Relaxed structures from a DFT study of these cases:
- an O vacancy with added H near the interface of SiO2 on the polar faces of Al0.25Ga0.75N
- an O vacancy near the interface of SiO2 on the polar faces of Al0.25Ga0.75N

They can include metastable forms and reference structures, such as a clean host or a free molecule. Learned potentials proposed many of the starting structures, and made any amorphous part.

A periodic cell (Al20Ga59H7N75O73Si33, charge +1), relaxed in r2SCAN:
267
Lattice="11.4786 0 0 -0.4415 11.4701 0 0.8757 -0.6175 24.9292" pbc="T T T"
N 2.31 8.83 0.44
N 8.505 7.168 0.49
N 4.631 11.053 0.595
N 9.412 4.147 0.681
N 6.249 4.884 0.741
N 3.3 5.703 0.721
N 0.168 6.438 0.705
N 5.43 7.919 0.685
N 1.9 0.42 0.845
N 1.042 3.386 0.847
N 10.771 9.562 0.839
N 7.796 10.311 0.841
N 10.384 1.123 0.929
N 7.236 1.892 0.865
N 4.144 2.683 0.946
Ga 10.304 7.708 1.236
Ga 4.104 9.285 1.225
Ga 3.756 0.84 1.331
Ga 11.162 4.691 1.344
Ga 8.041 5.396 1.257
Ga 1.928 7.021 1.273
Ga 7.229 8.502 1.313
Al 1.067 10.065 1.281
Ga 6.808 0.075 1.361
Ga 9.023 2.385 1.411
Ga 2.795 3.96 1.433
Al 5.027 6.161 1.381
Al 9.496 10.845 1.442
Al 0.604 1.649 1.46
Ga 5.92 3.16 1.499
N 8.043 5.442 3.243
N 10.284 7.716 3.213
N 4.116 9.218 3.223
N 1.113 9.982 3.196
N 6.785 0.081 3.306
N 3.736 0.848 3.292
N 0.637 1.637 3.322
N 11.178 4.683 3.287
N 5.015 6.21 3.279
N 1.982 7.007 3.257
N 7.168 8.477 3.259
N 9.454 10.789 3.312
N 8.983 2.398 3.352
N 5.918 3.198 3.41
N 2.817 3.989 3.364
Ga 1.958 0.323 3.886
Ga 10.333 1.118 3.935
Ga 9.4 4.204 3.93
Al 6.328 4.968 3.926
Al 3.271 5.741 3.913
Ga 0.172 6.475 3.878
Ga 8.524 7.215 3.896
Al 5.434 7.979 3.87
Al 2.39 8.755 3.884
Ga 10.792 9.496 3.865
Ga 7.671 10.265 3.922
Ga 4.584 11.013 3.924
Ga 7.219 1.868 3.973
Ga 4.133 2.649 3.954
Ga 1.039 3.429 3.952
N 1.946 0.335 5.83
N 6.333 4.966 5.822
N 3.241 5.75 5.816
N 8.53 7.239 5.85
N 5.423 8.02 5.783
N 2.412 8.732 5.812
N 10.782 9.507 5.813
N 10.326 1.108 5.869
N 7.198 1.834 5.909
N 4.123 2.644 5.893
N 1.003 3.439 5.883
N 9.449 4.209 5.877
N 0.194 6.445 5.853
N 7.63 10.303 5.879
N 4.606 11.002 5.89
Al 1.934 6.976 6.425
Al 6.774 0.082 6.488
Ga 3.708 0.836 6.484
Ga 0.622 1.619 6.476
Ga 8.988 2.394 6.463
Ga 5.906 3.182 6.498
Ga 2.789 3.953 6.462
Al 11.19 4.691 6.459
Ga 8.087 5.457 6.523
Ga 5.019 6.24 6.508
Ga 10.311 7.736 6.459
Ga 7.184 8.499 6.501
Al 4.15 9.247 6.454
Ga 1.064 10.024 6.454
Ga 9.438 10.775 6.452
N 11.19 4.66 8.346
N 1.937 6.952 8.33
N 6.767 0.102 8.386
N 3.678 0.879 8.445
N 0.654 1.575 8.421
N 8.983 2.381 8.385
N 2.819 3.912 8.401
N 10.283 7.761 8.408
N 4.186 9.223 8.371
N 1.072 10.085 8.421
N 9.443 10.764 8.392
N 5.872 3.221 8.457
N 8.042 5.436 8.479
N 5.068 6.239 8.507
N 7.141 8.474 8.47
Ga 0.123 6.455 8.945
Ga 2.388 8.752 8.914
Al 1.956 0.361 9.038
Ga 10.315 1.1 8.978
Ga 7.215 1.902 9.033
Al 4.124 2.671 8.952
Ga 1.04 3.387 9.045
Ga 9.423 4.161 9.03
Ga 3.283 5.677 9.039
Ga 7.663 10.276 9.007
Ga 4.57 11.032 9.026
Al 6.328 4.945 9.146
Ga 8.522 7.232 9.11
Ga 10.781 9.527 9.065
Al 5.43 7.999 9.156
N 4.091 2.716 10.798
N 10.307 1.117 10.887
N 9.44 4.099 10.946
N 0.158 6.481 10.872
N 2.366 8.68 10.854
N 7.693 10.286 10.931
N 1.981 0.375 10.992
N 7.262 1.906 10.987
N 1.003 3.304 10.995
N 3.211 5.714 11.032
N 4.537 11.012 11.025
N 6.32 4.927 11.117
N 8.543 7.234 11.055
N 10.825 9.566 11.069
Al 1.88 6.945 11.182
N 5.35 8.07 11.157
Ga 6.795 0.109 11.536
Ga 3.788 0.977 11.46
Ga 11.206 4.667 11.531
Ga 1.17 10.035 11.543
Ga 9.44 10.826 11.517
Al 0.555 1.538 11.567
Al 9.027 2.364 11.569
Ga 5.83 3.075 11.591
Ga 2.755 3.886 11.673
Ga 8.17 5.401 11.68
Ga 10.336 7.731 11.745
Ga 7.227 8.53 11.69
Al 3.949 9.322 11.662
Ga 4.978 6.21 11.816
O 5.12 2.003 13.065
O 2.707 9.706 13.119
O 11.731 0.97 13.194
H 2.811 3.792 13.198
O 6.943 -0.082 13.314
O 9.315 2.135 13.267
O 11.4 5.134 13.274
H 10.551 7.855 13.258
O 8.702 5.257 13.403
O 7.552 8.904 13.461
O 4.958 6.059 13.656
O 9.106 11.04 13.757
Si 10.312 1.088 13.969
Si 7.536 10.4 14.034
Si 10.098 5.243 14.203
Si 5.246 2.295 14.658
O 3.268 7.706 14.746
Si 3.006 9.287 14.698
O 6.416 3.433 14.812
O 4.394 10.067 14.936
Si 4.157 6.37 15.016
O 3.77 2.706 15.198
O 10.111 6.564 15.187
O 10.18 4.019 15.257
O 3.036 5.229 15.358
O 10.644 1.467 15.509
O 5.635 1.043 15.622
O 6.956 10.467 15.565
O 1.185 3.236 15.737
O 1.869 9.615 15.811
Si 5.422 10.928 15.818
Si 2.72 3.732 15.871
O 7.775 5.597 15.937
Si 11.087 2.957 16.03
Si 7.159 4.082 16.105
Si 8.971 6.687 16.305
O 5.093 6.593 16.368
O 8.64 8.285 16.532
O 10.888 9.741 16.668
O 8.163 3.007 16.782
Si 0.941 9.45 17.143
O 5.956 4.264 17.193
O 4.939 10.595 17.343
Si 9.444 9.427 17.368
O 3.034 3.683 17.46
O 10.658 3.059 17.606
Si 5.621 5.77 17.693
O 8.547 10.758 17.674
O 9.492 6.213 17.767
O 1.034 7.99 17.886
H 4.343 1.372 17.958
Si 9.107 2.986 18.113
O 1.444 10.579 18.234
O 6.937 6.292 18.532
Si 3.116 4.649 18.743
O 4.398 5.632 18.741
O 4.472 1.062 18.874
O 8.916 1.613 18.933
O 1.811 5.586 18.862
O 9.858 8.938 18.862
Si 4.989 11.001 18.877
Si 8.476 0.078 19.012
Si 8.459 5.807 18.95
O 8.618 4.193 19.092
O 6.873 0.058 19.234
Si 1.37 7.104 19.226
Si 1.642 -0.383 19.766
O 4.359 9.877 19.813
O 3.302 3.522 19.905
O 2.637 7.836 19.927
O 2.145 1.156 19.969
Si 3.524 1.962 20.117
O 11.133 10.944 20.142
Si 9.934 9.858 20.203
O 8.932 6.533 20.307
O 11.606 6.91 20.263
O 8.611 10.771 20.309
Si 3.217 9.111 20.726
O 2.043 10.22 20.829
Si 10.224 7.143 21.076
O 4.515 1.795 21.33
O 10.103 8.742 21.334
O 5.796 -0.317 22.119
O 3.642 8.628 22.207
Si 5.311 1.129 22.581
O 10.14 6.467 22.573
O 5.34 4.13 23.241
O 1.568 7.313 23.236
O 6.148 8.612 23.15
O 6.505 1.925 23.318
O 11.497 4.268 23.275
O 2.76 4.694 23.331
O 10.211 1.908 23.371
O 8.8 4.105 23.372
O 7.416 6.236 23.393
O 1.547 0.864 23.466
O 4.701 6.577 23.527
O 8.222 -0.579 23.561
O 8.742 8.317 23.556
Si 2.719 8.372 23.553
O 2.07 9.876 23.646
Ga 6.044 10.339 23.566
O 10.354 10.338 23.609
O 4.108 0.742 23.661
Ga 7.037 3.717 23.724
Ga 1.2 5.569 23.686
Si 8.974 6.731 23.681
Si 10.224 3.453 23.793
Si 6.164 7.215 23.84
Ga 11.287 0.584 23.886
Si 4.211 5.052 23.852
Si 2.737 -0.036 24.016
Si 8.885 9.842 24
H 11.584 9.036 24.747
H 8.08 1.245 24.769
H 1.945 2.763 24.751
H 5.087 2.11 24.862

A periodic cell (Al20Ga59H7N75O73Si33, charge +1), relaxed in r2SCAN:
267
Lattice="11.4786 0 0 -0.4415 11.4701 0 0.8757 -0.6175 24.9292" pbc="T T T"
N 2.307 8.837 0.427
N 8.494 7.191 0.473
N 4.639 11.063 0.629
N 9.41 4.162 0.659
N 6.248 4.9 0.727
N 3.304 5.72 0.709
N 0.163 6.447 0.688
N 5.424 7.943 0.666
N 1.917 0.42 0.829
N 1.046 3.399 0.832
N 10.76 9.571 0.826
N 7.793 10.349 0.814
N 10.401 1.136 0.9
N 7.238 1.906 0.851
N 4.137 2.688 0.914
Ga 8.043 5.414 1.246
Ga 10.3 7.718 1.224
Ga 4.09 9.281 1.238
Ga 3.753 0.855 1.344
Ga 11.161 4.702 1.332
Ga 1.921 7.029 1.263
Ga 7.228 8.53 1.298
Al 1.06 10.066 1.269
Ga 6.824 0.1 1.39
Al 0.617 1.66 1.442
Ga 9.035 2.398 1.39
Ga 2.796 3.979 1.42
Al 5.027 6.181 1.37
Al 9.499 10.864 1.427
Ga 5.919 3.174 1.484
N 8.045 5.458 3.227
N 1.981 7.021 3.242
N 10.284 7.73 3.198
N 7.169 8.498 3.241
N 4.114 9.233 3.218
N 1.113 9.994 3.182
N 6.788 0.098 3.312
N 3.739 0.864 3.288
N 0.643 1.649 3.302
N 8.989 2.412 3.33
N 2.822 4.004 3.346
N 11.181 4.696 3.271
N 5.018 6.229 3.264
N 9.454 10.805 3.294
N 5.919 3.214 3.391
Ga 1.956 0.334 3.882
Ga 10.339 1.133 3.925
Ga 1.042 3.442 3.941
Ga 9.403 4.218 3.918
Al 6.33 4.985 3.914
Al 3.272 5.758 3.903
Ga 0.171 6.489 3.87
Ga 8.525 7.232 3.886
Al 5.437 7.995 3.866
Al 2.387 8.768 3.881
Ga 10.792 9.51 3.857
Ga 7.679 10.28 3.924
Ga 4.585 11.027 3.928
Ga 7.226 1.89 3.969
Ga 4.135 2.667 3.95
N 1.948 0.35 5.819
N 6.335 4.983 5.806
N 3.242 5.767 5.801
N 0.196 6.461 5.839
N 8.534 7.256 5.836
N 5.425 8.037 5.772
N 2.413 8.749 5.801
N 10.787 9.523 5.801
N 10.331 1.123 5.855
N 7.202 1.851 5.897
N 4.126 2.661 5.881
N 1.005 3.454 5.867
N 9.452 4.224 5.861
N 7.635 10.319 5.871
N 4.609 11.018 5.882
Al 11.193 4.707 6.45
Al 1.936 6.993 6.419
Ga 9.445 10.792 6.448
Al 6.777 0.099 6.483
Ga 3.709 0.852 6.481
Ga 0.627 1.634 6.473
Ga 8.994 2.409 6.456
Ga 5.909 3.199 6.491
Ga 2.79 3.971 6.455
Ga 8.09 5.473 6.513
Ga 5.021 6.256 6.501
Ga 10.314 7.753 6.455
Ga 7.187 8.514 6.497
Al 4.15 9.263 6.452
Ga 1.066 10.04 6.457
N 11.193 4.679 8.332
N 1.939 6.972 8.318
N 6.77 0.118 8.376
N 3.681 0.897 8.43
N 0.661 1.589 8.413
N 8.988 2.395 8.373
N 5.875 3.238 8.441
N 2.82 3.93 8.387
N 10.289 7.781 8.4
N 4.187 9.241 8.362
N 1.078 10.105 8.419
N 9.451 10.779 8.381
N 8.045 5.453 8.463
N 5.07 6.256 8.493
N 7.145 8.49 8.458
Al 4.125 2.687 8.942
Ga 0.129 6.473 8.944
Ga 2.39 8.769 8.921
Al 1.967 0.381 9.049
Ga 10.32 1.114 8.976
Ga 7.218 1.919 9.023
Ga 1.041 3.404 9.038
Ga 9.427 4.177 9.019
Ga 3.283 5.696 9.032
Ga 7.67 10.292 8.998
Ga 4.569 11.053 9.026
Al 6.33 4.962 9.134
Ga 8.528 7.248 9.101
Al 5.432 8.018 9.15
Ga 10.788 9.546 9.073
N 4.093 2.739 10.777
N 10.31 1.131 10.879
N 9.441 4.114 10.929
N 0.163 6.498 10.869
N 2.37 8.698 10.859
N 7.703 10.299 10.914
N 1.999 0.402 11
N 7.262 1.924 10.974
N 1.002 3.322 10.982
N 3.211 5.733 11.017
N 8.549 7.248 11.041
N 4.538 11.033 11.01
N 6.322 4.942 11.097
N 5.352 8.088 11.142
N 10.836 9.587 11.072
Al 1.884 6.964 11.195
Ga 6.8 0.119 11.511
Ga 3.814 1.013 11.512
Ga 11.206 4.682 11.525
Ga 9.442 10.841 11.532
Al 0.56 1.554 11.563
Al 9.028 2.38 11.556
Ga 5.826 3.091 11.575
Ga 1.185 10.063 11.566
Ga 2.757 3.903 11.655
Ga 8.169 5.415 11.664
Ga 10.34 7.75 11.744
Ga 7.23 8.544 11.674
Al 3.955 9.347 11.661
Ga 4.98 6.225 11.801
O 5.066 1.97 13.027
O 2.706 9.759 13.118
O 11.723 0.981 13.185
H 2.808 3.799 13.175
O 6.931 -0.088 13.282
O 9.307 2.145 13.251
O 11.385 5.136 13.27
H 10.549 7.864 13.257
O 8.688 5.25 13.384
O 7.555 8.905 13.442
O 4.966 6.056 13.63
O 9.097 11.046 13.71
Si 10.299 1.094 13.952
Si 7.521 10.403 14.013
Si 10.078 5.236 14.195
Si 5.194 2.266 14.636
O 3.231 7.691 14.646
Si 2.992 9.279 14.692
O 6.361 3.417 14.764
Si 4.119 6.361 14.967
O 4.39 10.016 14.976
O 3.718 2.693 15.148
O 10.149 4.01 15.245
O 10.081 6.558 15.175
O 2.995 5.216 15.263
O 10.61 1.454 15.497
O 6.956 10.474 15.539
O 5.618 1.01 15.554
O 1.142 3.226 15.705
Si 2.681 3.73 15.828
O 1.841 9.566 15.803
Si 5.415 10.915 15.837
O 7.734 5.589 15.894
Si 11.052 2.946 16.022
Si 7.1 4.076 16.059
O 5.028 6.598 16.333
Si 8.929 6.668 16.285
O 8.602 8.264 16.524
O 8.108 3.005 16.737
O 10.86 9.701 16.67
O 5.903 4.277 17.142
Si 0.92 9.411 17.143
O 2.976 3.751 17.401
Si 9.411 9.399 17.362
O 5.025 10.587 17.369
O 10.595 3.034 17.591
Si 5.569 5.776 17.657
O 9.449 6.185 17.746
O 8.5 10.722 17.677
O 1.022 7.948 17.888
Si 9.036 2.967 18.075
O 1.417 10.54 18.227
O 6.896 6.29 18.493
Si 3.11 4.62 18.733
O 4.365 5.647 18.722
Si 5.348 -0.426 18.894
O 8.81 1.592 18.888
O 1.799 5.548 18.93
Si 8.406 5.786 18.921
O 9.823 8.921 18.861
Si 8.423 0.044 19.007
O 4.457 0.927 19.036
O 8.552 4.171 19.066
Si 1.344 7.068 19.237
O 6.848 -0.052 19.382
Si 1.645 -0.365 19.742
O 3.368 3.457 19.829
O 4.393 9.786 19.8
O 2.079 1.182 19.944
Si 3.551 1.872 20.017
O 2.573 7.82 19.98
O 11.553 6.885 20.247
Si 9.929 9.848 20.194
O 11.144 10.903 20.152
O 8.88 6.505 20.289
O 8.624 10.789 20.317
Si 3.208 9.113 20.697
O 2.082 10.268 20.813
Si 10.173 7.127 21.044
O 10.052 8.723 21.325
H 6.664 -0.25 21.374
O 4.356 1.838 21.434
O 5.938 -0.252 22.028
O 3.627 8.691 22.218
Si 5.268 1.207 22.555
O 10.101 6.471 22.558
O 6.101 8.652 23.139
O 5.337 4.131 23.241
O 11.485 4.279 23.246
O 1.572 7.29 23.207
O 6.482 1.927 23.303
O 8.788 4.083 23.341
O 2.759 4.679 23.338
O 10.236 1.91 23.358
O 7.401 6.264 23.379
O 8.186 -0.568 23.507
O 1.626 0.886 23.464
O 4.694 6.585 23.5
Si 2.696 8.366 23.535
O 8.711 8.351 23.549
O 4.243 0.447 23.607
O 10.339 10.381 23.567
Ga 7.036 3.756 23.719
Ga 1.196 5.56 23.666
Si 8.96 6.767 23.668
O 1.969 9.835 23.667
Ga 6.025 10.341 23.677
Si 10.222 3.458 23.771
Si 4.207 5.061 23.842
Si 6.146 7.24 23.823
Ga 11.342 0.605 23.855
Si 2.753 -0.096 24.003
Si 8.878 9.881 23.972
H 1.952 2.782 24.736
H 11.584 9.042 24.734
H 8.089 1.251 24.755
H 5.102 2.124 24.832

A periodic cell (Al20Ga59H7N75O73Si33, charge +1), relaxed in r2SCAN:
267
Lattice="11.4786 0 0 -0.4415 11.4701 0 0.8757 -0.6175 24.9292" pbc="T T T"
N 2.285 8.838 0.436
N 8.484 7.181 0.485
N 4.614 11.062 0.577
N 9.391 4.151 0.662
N 6.234 4.894 0.737
N 3.285 5.716 0.713
N 0.148 6.445 0.698
N 5.412 7.933 0.676
N 1.024 3.393 0.84
N 10.744 9.568 0.834
N 7.775 10.328 0.827
N 1.871 0.416 0.854
N 10.363 1.135 0.919
N 7.215 1.902 0.857
N 4.124 2.696 0.943
Ga 10.285 7.716 1.231
Ga 4.082 9.298 1.212
Ga 6.781 0.085 1.349
Ga 3.735 0.848 1.308
Ga 11.143 4.696 1.333
Ga 8.024 5.406 1.251
Ga 1.91 7.029 1.265
Ga 7.208 8.519 1.306
Al 1.042 10.066 1.28
Ga 9 2.392 1.405
Ga 2.776 3.974 1.424
Al 5.01 6.174 1.372
Al 9.475 10.856 1.435
Al 0.585 1.656 1.455
Ga 5.9 3.169 1.495
N 8.028 5.449 3.234
N 1.964 7.013 3.249
N 10.267 7.723 3.207
N 4.097 9.226 3.213
N 1.093 9.984 3.194
N 6.766 0.088 3.296
N 3.718 0.855 3.278
N 0.617 1.644 3.316
N 8.965 2.406 3.344
N 11.16 4.69 3.277
N 4.999 6.218 3.271
N 7.151 8.486 3.251
N 9.435 10.796 3.304
N 5.901 3.206 3.405
N 2.799 3.997 3.355
Ga 1.941 0.329 3.874
Ga 10.316 1.125 3.929
Ga 4.113 2.654 3.942
Ga 1.022 3.436 3.943
Ga 9.384 4.21 3.923
Al 6.312 4.976 3.917
Al 3.254 5.748 3.904
Ga 0.155 6.481 3.87
Ga 8.507 7.223 3.888
Al 5.416 7.988 3.861
Al 2.373 8.76 3.877
Ga 10.773 9.502 3.86
Ga 7.653 10.275 3.914
Ga 4.564 11.02 3.913
Ga 7.201 1.874 3.965
N 1.93 0.34 5.819
N 6.319 4.972 5.813
N 3.226 5.756 5.808
N 0.179 6.449 5.846
N 8.516 7.244 5.842
N 5.408 8.026 5.773
N 2.397 8.736 5.805
N 10.766 9.511 5.808
N 10.31 1.112 5.862
N 7.184 1.838 5.9
N 4.107 2.649 5.882
N 0.987 3.445 5.874
N 9.434 4.214 5.87
N 7.615 10.308 5.871
N 4.591 11.007 5.88
Al 1.919 6.981 6.418
Al 4.135 9.253 6.445
Ga 1.049 10.029 6.446
Ga 9.423 10.78 6.444
Al 6.758 0.086 6.479
Ga 3.693 0.84 6.473
Ga 0.609 1.623 6.466
Ga 8.973 2.398 6.455
Ga 5.89 3.186 6.486
Ga 2.774 3.958 6.452
Al 11.175 4.696 6.452
Ga 8.073 5.462 6.514
Ga 5.004 6.246 6.498
Ga 10.296 7.739 6.453
Ga 7.169 8.504 6.492
N 11.176 4.663 8.339
N 1.922 6.956 8.325
N 6.755 0.104 8.377
N 3.666 0.882 8.433
N 0.642 1.576 8.412
N 8.97 2.383 8.376
N 5.859 3.223 8.444
N 2.805 3.915 8.39
N 10.27 7.762 8.404
N 4.173 9.227 8.362
N 1.06 10.089 8.415
N 9.431 10.765 8.385
N 8.03 5.44 8.47
N 5.055 6.242 8.497
N 7.129 8.476 8.461
Al 4.111 2.673 8.939
Ga 0.111 6.457 8.942
Ga 2.376 8.756 8.908
Al 1.946 0.364 9.032
Ga 10.303 1.102 8.967
Ga 7.202 1.904 9.021
Ga 1.027 3.389 9.034
Ga 9.41 4.163 9.021
Ga 3.271 5.679 9.028
Ga 7.649 10.277 8.996
Ga 4.557 11.037 9.018
Al 6.315 4.947 9.132
Ga 8.509 7.234 9.104
Al 5.417 8.003 9.146
Ga 10.77 9.529 9.057
N 4.08 2.718 10.782
N 2.356 8.683 10.849
N 10.295 1.116 10.878
N 9.427 4.099 10.938
N 0.149 6.478 10.873
N 7.682 10.283 10.92
N 1.976 0.379 10.987
N 7.251 1.907 10.976
N 0.99 3.303 10.984
N 3.201 5.715 11.022
N 4.527 11.015 11.014
N 6.311 4.926 11.1
N 8.531 7.233 11.051
N 5.339 8.073 11.145
N 10.817 9.565 11.063
Al 1.873 6.947 11.175
Ga 6.785 0.108 11.524
Ga 3.785 0.983 11.467
Ga 11.195 4.663 11.521
Ga 1.163 10.04 11.541
Ga 9.427 10.821 11.498
Al 0.545 1.536 11.556
Al 9.014 2.363 11.558
Ga 5.817 3.075 11.575
Ga 2.745 3.885 11.657
Ga 8.155 5.399 11.669
Ga 10.326 7.732 11.738
Ga 7.213 8.53 11.686
Al 3.939 9.327 11.656
Ga 4.971 6.211 11.796
O 5.1 1.991 13.043
O 2.703 9.721 13.113
O 11.716 0.958 13.181
H 2.795 3.778 13.178
O 6.936 -0.082 13.299
O 9.305 2.131 13.258
O 11.372 5.094 13.277
H 10.54 7.844 13.252
O 8.672 5.238 13.4
O 7.529 8.899 13.461
O 4.989 6.054 13.633
O 9.088 11.028 13.756
Si 10.293 1.067 13.946
Si 7.508 10.397 14.035
Si 10.068 5.223 14.195
Si 5.223 2.267 14.644
O 3.277 7.699 14.69
Si 3.013 9.282 14.687
O 6.397 3.415 14.799
O 4.398 10.053 14.937
Si 4.153 6.359 14.973
O 3.753 2.703 15.165
O 10.088 6.549 15.177
O 10.145 4.012 15.281
O 3.017 5.224 15.259
O 10.626 1.45 15.491
O 5.649 1.025 15.579
O 6.943 10.466 15.57
O 1.172 3.228 15.678
Si 2.712 3.741 15.825
O 1.878 9.577 15.812
O 7.769 5.565 15.938
Si 5.398 10.921 15.853
Si 11.094 2.936 15.98
Si 7.112 4.067 16.091
O 5.074 6.564 16.342
Si 8.952 6.673 16.293
O 8.633 8.276 16.533
O 10.909 9.706 16.656
O 8.119 2.967 16.796
O 5.944 4.255 17.2
Si 0.969 9.429 17.154
Si 9.47 9.414 17.34
O 2.977 3.773 17.401
O 4.935 10.581 17.363
O 10.654 3.006 17.582
O 8.607 10.805 17.634
Si 5.585 5.762 17.684
O 9.472 6.19 17.759
O 1.042 7.973 17.91
Si 9.117 3.074 18.04
O 1.431 10.574 18.229
O 6.92 6.276 18.521
Si 3.112 4.625 18.746
O 4.378 5.644 18.737
Si 5.327 -0.409 18.897
O 1.808 5.566 18.929
O 9.82 8.946 18.853
Si 8.42 -0.055 18.983
Si 8.436 5.827 18.95
O 4.447 0.939 19.073
O 8.931 1.637 19.054
O 8.638 4.187 19.104
O 6.867 0.049 19.177
Si 1.38 7.09 19.259
Si 1.673 -0.348 19.756
O 3.35 3.466 19.834
O 4.431 9.785 19.796
O 2.081 1.198 19.98
H 9.049 1.883 19.99
O 2.619 7.831 19.98
Si 3.561 1.887 20.081
O 11.152 10.928 20.14
Si 9.964 9.85 20.199
O 8.913 6.531 20.308
O 11.581 6.901 20.262
O 8.633 10.785 20.302
Si 3.255 9.124 20.718
O 2.1 10.258 20.803
Si 10.213 7.136 21.083
O 10.088 8.737 21.328
O 4.359 1.896 21.476
O 5.795 -0.257 22.069
O 3.636 8.668 22.228
Si 5.252 1.158 22.584
O 10.113 6.466 22.575
O 6.148 8.636 23.14
O 5.34 4.175 23.227
O 1.551 7.314 23.22
O 6.46 1.937 23.338
O 10.217 1.921 23.32
O 8.771 4.081 23.338
O 11.47 4.286 23.26
O 2.748 4.703 23.33
O 7.402 6.258 23.388
O 8.198 -0.56 23.538
O 1.548 0.881 23.477
O 4.679 6.605 23.524
O 8.739 8.341 23.543
Si 2.692 8.382 23.546
Ga 6.01 10.371 23.526
O 10.329 10.364 23.586
O 4.128 0.657 23.714
Ga 7.012 3.721 23.731
Ga 1.187 5.574 23.678
Si 8.953 6.757 23.683
O 2.002 9.868 23.652
Si 10.205 3.46 23.777
Si 4.198 5.073 23.841
Si 6.145 7.237 23.83
Ga 11.284 0.601 23.88
Si 2.714 -0.052 24.025
Si 8.862 9.867 23.989
H 1.932 2.765 24.744
H 11.566 9.042 24.742
H 8.05 1.256 24.761
H 5.081 2.123 24.859
